DFT results

rearranged form of bare monoclinic ZrO2(001), after replacing 5.6 O per nm² by S, reaction O(surface) + H2S(g) → S(surface) + H2O(g), 1.07 nm² cell by HSE06//r2SCAN+rVV10 (remark: not checked against measurements; a rebuilt layer, which a real surface needn't reach) -> average ΔE of reaction over the coverage range from zero to the present coverage -0.02 eV, mean reaction energy between 2.8 nm⁻² and this coverage 0.16 eV
initially bare α-MoO3(010), after replacing 7.0 O per nm² by S, reaction O(surface) + 1/2 S2(g) → S(surface) + 1/2 O2(g), 1.29 nm² cell by RPBE//r2SCAN+rVV10 (remark: not checked against measurements; the slab may be too thin) -> average ΔE of reaction over the coverage range from zero to the present coverage 1.68 eV
initially clean Si(111)-(2×2) adatom–rest-atom surface after adsorption of 11.7 I atoms per nm², reaction 1/2 I2(g) → I(surface), 1.53 nm² cell by HSE06//r2SCAN+rVV10 (remark: r2SCAN+rVV10 missed its lab check on metals; a rebuilt layer, which a real surface needn't reach) -> average ΔE of reaction over the coverage range from zero to the present coverage -0.90 eV, mean reaction energy between 10.4 nm⁻² and this coverage 0.27 eV
Br-covered Mo(211) at a coverage of 8.3 Br atoms/nm², starting from the clean surface, reaction 1/2 Br2(g) → Br(surface), 0.97 nm² cell by r2SCAN+rVV10 (remark: this method missed its lab check; r2SCAN+rVV10's magnetism here may be an artefact) -> average ΔE of reaction over the coverage range from zero to the present coverage -2.92 eV, mean reaction energy between 6.2 nm⁻² and this coverage -2.46 eV
hydroxylated α-Al2O3(1-102), with 4.1 terminal OH and 4.1 bridging OH per nm², after replacing 8.2 OH per nm² by Cl, reaction OH(surface) + 1/2 Cl2(g) → Cl(surface) + 1/2 O2(g) + 1/2 H2(g), 1.22 nm² cell by r2SCAN+rVV10 (remark: not checked against measurements; a rebuilt layer, which a real surface needn't reach; the starting surface has a lower form) -> average ΔE of reaction over the coverage range from zero to the present coverage 1.83 eV
TiO₂-terminated (001) face of tetragonal SrTiO₃, bare to begin with, after each of 2.5 O per nm² is replaced by 2 Br, reaction O(surface) + Br2(g) → 2 Br(surface) + 1/2 O2(g), 1.21 nm² cell by HSE06//r2SCAN+rVV10 (remark: not checked against measurements; a rebuilt layer, which a real surface needn't reach) -> average ΔE of reaction over the coverage range from zero to the present coverage -0.28 eV
4H-SiC(000-1), with one H on each top C atom, after adsorbing 6.1 H per nm², reaction H(g) → H(surface), 0.98 nm² cell by HSE06//r2SCAN+rVV10 (remark: r2SCAN+rVV10 missed its lab check on metals; a rebuilt layer, which a real surface needn't reach; on the hexagonally stacked one of this polytype's two terraces) -> average ΔE of reaction over the coverage range from zero to the present coverage -2.17 eV
α-quartz SiO2(10-10) with 7.6 vicinal silanols per nm², after replacing 5.3 OH per nm² by Cl, reaction OH(surface) + 1/2 Cl2(g) → Cl(surface) + 1/2 O2(g) + 1/2 H2(g), 1.31 nm² cell by HSE06//r2SCAN+rVV10 (remark: not checked against measurements) -> average ΔE of reaction over the coverage range from zero to the present coverage 2.13 eV
N-covered Rh(100) at a coverage of 10.5 N atoms/nm², starting from the clean surface, reaction N(g) → N(surface), 1.15 nm² cell by RPBE//r2SCAN+rVV10 (remark: r2SCAN+rVV10 missed its lab check; a rebuilt layer, which a real surface needn't reach; r2SCAN+rVV10's magnetism here may be an artefact) -> average ΔE of reaction over the coverage range from zero to the present coverage -4.71 eV
(111)-oriented bixbyite Y₂O₃ fluorinated to 3.1 bridging F per nm² and then covered with 2.1 adsorbed HF per nm², reaction HF(g) → HF(surface, split or whole), 1.94 nm² cell by HSE06//r2SCAN+rVV10 (remark: not checked against measurements) -> average ΔE of reaction over the coverage range from zero to the present coverage -2.14 eV, mean reaction energy between 1.0 nm⁻² and this coverage -2.08 eV
rearranged form of fluorinated hexagonal La₂O₃(0001), with F, after adsorbing 1.7 HF per nm², reaction HF(g) → HF(surface, split or whole), 1.20 nm² cell by rev-vdW-DF2//r2SCAN+rVV10 (remark: not checked against measurements; a rebuilt layer, which a real surface needn't reach) -> average ΔE of reaction over the coverage range from zero to the present coverage -1.12 eV, mean reaction energy between 0.8 nm⁻² and this coverage -1.18 eV
initially unmodified, bare monoclinic HfO₂(1̄11) in which 6.9 O per square nanometre have each given way to 2 Br, reaction O(surface) + 2 HBr(g) → 2 Br(surface) + H2O(g), 1.31 nm² cell by HSE06//r2SCAN+rVV10 (remark: not checked against measurements; a rebuilt layer, which a real surface needn't reach) -> average ΔE of reaction over the coverage range from zero to the present coverage -0.44 eV, mean reaction energy between 5.3 nm⁻² and this coverage 0.33 eV
initially clean In₀.₅Ga₀.₅As(110) after adsorption of 2.7 Cl atoms per nm², reaction Cl(g) → Cl(surface), 1.46 nm² cell by rev-vdW-DF2//r2SCAN+rVV10 (remark: r2SCAN+rVV10 missed its lab check on metals; a rebuilt layer, which a real surface needn't reach; the alloy is an ordered stand-in) -> average ΔE of reaction over the coverage range from zero to the present coverage -3.24 eV
H-covered Ag(111) at a coverage of 27.8 H atoms/nm², starting from the clean surface, reaction 1/2 H2(g) → H(surface), 0.86 nm² cell by RPBE//r2SCAN+rVV10 (remark: r2SCAN+rVV10 missed its lab check; a rebuilt layer, which a real surface needn't reach) -> average ΔE of reaction over the coverage range from zero to the present coverage 0.55 eV, mean reaction energy between 20.9 nm⁻² and this coverage 0.79 eV
I-covered W(110) at a coverage of 1.2 I atoms/nm², starting from the clean surface, reaction I(g) → I(surface), 0.85 nm² cell by rev-vdW-DF2//r2SCAN+rVV10 (remark: r2SCAN+rVV10 missed its lab check) -> average ΔE of reaction over the coverage range from zero to the present coverage -3.60 eV
initially clean HfN(100) after adsorption of 29.4 F atoms per nm², reaction F(g) → F(surface), 0.81 nm² cell by r2SCAN+rVV10 (remark: not checked against measurements; a rebuilt layer, which a real surface needn't reach; the slab may be too thin) -> average ΔE of reaction over the coverage range from zero to the present coverage -5.41 eV
initially bare Si₀.₅Ge₀.₅(100)-p(2×2) with buckled dimers after adsorption of 9.8 O per nm², reaction H2O(g) → O(surface) + H2(g), 1.23 nm² cell by HSE06//r2SCAN+rVV10 (remark: r2SCAN+rVV10 missed its lab check on metals; a rebuilt layer, which a real surface needn't reach; one random arrangement of the alloy) -> average ΔE of reaction over the coverage range from zero to the present coverage -1.39 eV
GaN(0001) (0.75 ML OH and 0.25 ML H₂O filling the Ga top sites) + 5.7 HCl adsorbed per nm², reaction HCl(g) → HCl(surface, split or whole), 1.05 nm² cell by rev-vdW-DF2//r2SCAN+rVV10 (remark: not checked against measurements; a rebuilt layer, which a real surface needn't reach; the polar slab has an unscreened field; the starting surface has a lower form) -> mean reaction energy between 3.8 nm⁻² and this coverage -0.86 eV
initially clean rutile SnO₂(110) with 3.1 O atoms per nm² each replaced by 2 F atoms, reaction O(surface) + 2 HF(g) → 2 F(surface) + H2O(g), 1.29 nm² cell by (RPA+rSE)@PBEsol//r2SCAN+rVV10 (remark: not checked against measurements; sensitive to the slab's thickness) -> average ΔE of reaction over the coverage range from zero to the present coverage -1.80 eV
initially bare NiSi(010), in the setting Pnma, whose b is the shortest axis, after adsorbing 7.1 O per nm², reaction 1/2 O2(g) → O(surface), 1.13 nm² cell by rev-vdW-DF2//r2SCAN+rVV10 (remark: not checked against measurements; a rebuilt layer, which a real surface needn't reach; the starting surface has a lower form) -> average ΔE of reaction over the coverage range from zero to the present coverage -3.76 eV, mean reaction energy between 3.5 nm⁻² and this coverage -3.79 eV
restructured amorphous Si₃N₄ surface with F and NH, F-substituted at 3.4 N per nm² (3 F per N), reaction N(surface) + 3 HF(g) → 3 F(surface) + NH3(g), 1.16 nm² cell by RPBE//r2SCAN+rVV10 (remark: not checked against measurements; a rebuilt layer, which a real surface needn't reach; its edge-sharing tetrahedra may be unusually reactive; one patch of a glass that a learned potential made) -> mean reaction energy between 2.6 nm⁻² and this coverage -2.54 eV
initially clean m-WO₃(001) with an adsorbed HCl density of 3.7 × 10¹⁴ cm⁻², reaction HCl(g) → HCl(surface, split or whole), 1.08 nm² cell by rev-vdW-DF2//r2SCAN+rVV10 (remark: not checked against measurements) -> average ΔE of reaction over the coverage range from zero to the present coverage -0.75 eV, mean reaction energy between 2.8 nm⁻² and this coverage -0.74 eV
initially clean GaAs(110) after adsorption of 17.7 H atoms per nm², reaction 1/2 H2(g) → H(surface), 1.35 nm² cell by rev-vdW-DF2//r2SCAN+rVV10 (remark: r2SCAN+rVV10 missed its lab check on metals; a rebuilt layer, which a real surface needn't reach) -> average ΔE of reaction over the coverage range from zero to the present coverage 0.16 eV, mean reaction energy between 13.3 nm⁻² and this coverage 0.40 eV
initially clean a-InGaZnO₄ after O → 2 Cl exchange at 7.7 O sites per nm², reaction O(surface) + 2 HCl(g) → 2 Cl(surface) + H2O(g), 1.16 nm² cell by HSE06//r2SCAN+rVV10 (remark: not checked against measurements; a rebuilt layer, which a real surface needn't reach; one patch of a glass that a learned potential made) -> mean reaction energy between 6.0 nm⁻² and this coverage -0.96 eV